| compound | system | method | remark | result |
|---|---|---|---|---|
| As-site vacancy near the interface of Al2O3 atop As-terminated GaAs(001) | interface 1 (Al2O3 on the upper As-terminated GaAs(001) face), 0.7 Å into the GaAs | HISS | one site in one model; includes a wider rearrangement of the stack; the defect moves or rebonds away from this site; the same calculation in HSE06 missed its lab check | thermodynamic charge transition level ε(0/-1) referenced to the GaAs valence band maximum 0.53 eV |
| free-standing (-111) slab of monoclinic (P21/c) HfO2 with 6 cation layers | clean surfaces, 2 Gd substituting for Hf and 1 O vacancy per 44 Å² cell, dopants in the subsurface (second) cation layer | r2SCAN+rVV10 | not checked against measurements; includes a move of the O vacancy to the surface | closest Gd-to-O-vacancy distance 4.56 Å |
| monoclinic HfO2 | pair made of a substitutional W impurity at the Hf site and interstitial H, net magnetization 2 μB (q = +1), 1 μB (q = 0), metastable geometry for q = +1 | r2SCAN meta-GGA | the spin is unsure; a lower electronic state was found; such energies were too low in their lab check | optical ionization energy (vertical) for electron detrapping from charge 0 4.56 eV |
| an extra Rh atom in amorphous Si2N2O | charge 0, mean over cells' lowest sites | r2SCAN meta-GGA | this method missed its lab check; a learned potential made the glass; the guest binds to a flaw of the glass in some cells | distance from Rh to its nearest neighbor 2.10 Å |
| In-Ga-Zn oxide (amorphous, 1:4:1 metal atomic ratio) | In atom (bonded to 5 O at 2.00 to 2.24 Å), no defects, quench #7 | r2SCAN with semicore states | such values missed their lab check, which had only other elements; a learned potential made the glass | indium-115 quadrupolar coupling C_Q 146 MHz |
| Pt(CH2)(CH3)(CO)2(a) → Pt(CH3)(CO)2(a) + CH2(a) on the platinum (111) surface | - | harmonic transition-state theory on optB88-vdW//rev-vdW-DF2 | the same calculation in rev-vdW-DF2 missed its lab check on barriers; a ligand is bound by another atom than usual; the barrier may be far too high, as the path may not begin at the reactant's lowest pose | log10(k_rev/s⁻¹) at 300 °C, per site at unit coverages 9.3 |
| (Ba,Nb)-codoped Hf0.5Zr0.5O2 in the non-polar Pbcn phase, with Ba on 6.25% and Nb on 12.5% of cation sites | 0 GPa, Hf13Zr13Nb4Ba2O64 quasirandom supercell, single configuration | r2SCAN+rVV10 | not checked against measurements | shortest axis of the pseudocubic unit cell 4.970 Å; intermediate axis length of the pseudocubic unit cell 5.229 Å; longest pseudocubic lattice parameter 5.658 Å |
| gas-phase silylation Pt(acac)2 + SiHCl3 → Pt(SiCl3)(acac) + Hacac | Hacac: acetylacetone (enol), acac: acetylacetonate | PW6B95-D3(BJ)//ωB97X-D3(BJ) | not checked against measurements; an atom bridges the metal and another atom in the product | H(products) − H(reactants) at 298 K 35.7 kJ/mol |